DFT results

Na<sub>2</sub>KPdCl<sub>5</sub>F (Cm) by SevenNet-l3i5 (machine-learned potential) -> formation enthalpy -1.43 eV per atom